{"formula": "AgInTeS", "sg": "Cc", "case": "antisite silver on the indium sublattice (AgIn)", "xc": "r²SCAN+rVV10 with HSE06 band edges", "remark": "further charges may be stable", "(2−/−) double acceptor level above the valence band [eV]": 0.92, "(2−/−) double acceptor level below the conduction band [eV]": 0.23}
{"formula": "La8PTe4S3", "sg": "R-3m", "case": "neutral missing tellurium atom (VTe), 3b site (0, 0, 0.5), under Te-rich conditions", "xc": "r²SCAN+rVV10", "defect formation energy [eV]": 4.36}
{"formula": "potassium aluminum arsenide K3AlAs2", "sg": "P-1", "case": "missing potassium atom (VK), lattice site 2i, frac. coords [0.22, 0.58, 0.26]", "xc": "r²SCAN+rVV10 with HSE06 band edges", "remark": "further charges may be stable", "number of unpaired electrons in the 0 charge state": 1, "number of unpaired electrons in the -1 charge state": 0.00}
{"formula": "CuZr2S4", "sg": "Fd-3m", "case": "(111) surface, ending in half a plane of Zr over Cu", "xc": "r2SCAN", "Δz of surface Zr (positive away from the slab center) [Å]": -0.55}
{"formula": "Sr6CaZr(BO3)6", "sg": "R-3", "xc": "r2SCAN", "volume per atom [Å³/atom]": 12.8}
{"formula": "wolframite-type InVO4", "sg": "P2/c", "case": "oxygen interstitial (O(i))", "xc": "r²SCAN with HSE06 band edges", "zero-phonon line for electron capture in charge state +1 [eV]": 1.92, "lattice relaxation energy for electron capture by the +1 charge state [eV]": 0.92, "average phonon energy ⟨ħω⟩ for electron trapping at a defect of charge +1 [meV]": 62, "lower-bound Huang-Rhys factor for capture of an electron by the defect with charge +1": 14.9, "classical electron capture barrier ΔEb (initial charge +1) [eV]": 0.27, "free-to-bound emission peak (radiative electron capture, initial q = +1) [eV]": 1.00}
{"formula": "Sr2MgGa7 intermetallic", "sg": "P-4m2", "case": "(112) slab, 2 Ga termination above Sr2MgGa3", "xc": "r2SCAN", "work function φ [eV]": 3.78}
{"formula": "α-Al2O3", "sg": "R-3c", "case": "Si on Al's site next to Ti on Al's site", "xc": "r2SCAN", "remark": "some electrons of Si_Al(-3) may be the host's own", "pairing energy for Si(Al)′′′ + Ti(Al)′ -> (Si(Al)–Ti(Al))′′′′ (energy cost of separating the pair) [eV]": 0.10}
{"formula": "indium gallium oxide InGaO3", "sg": "R-3", "case": "silicon-on-gallium substitution (SiGa)", "xc": "r²SCAN with HSE06 band edges", "(0/+) donor level above the valence band [eV]": 3.40, "(0/+) donor level below the conduction band [eV]": 0.02}
{"formula": "K2S2O8 (100)", "sg": "P-1", "case": "K termination above O", "xc": "r2SCAN", "Δz of surface K (positive away from the slab center) [Å]": -0.49}
{"formula": "thortveitite (Sc2Si2O7)", "sg": "C2/m", "case": "phosphorus-on-silicon substitution (PSi)", "xc": "r²SCAN with HSE06 band edges", "(0/+) donor level above the valence band [eV]": 5.43, "(0/+) donor level below the conduction band [eV]": 0.96}
{"formula": "copper mercury indium sulfide Cu2HgIn2S5", "sg": "Cm", "case": "antisite indium on the mercury sublattice (InHg), growth conditions most conducive to defect formation", "xc": "r²SCAN with HSE06 band edges", "defect formation enthalpy with the Fermi energy at midgap [eV]": 0.11}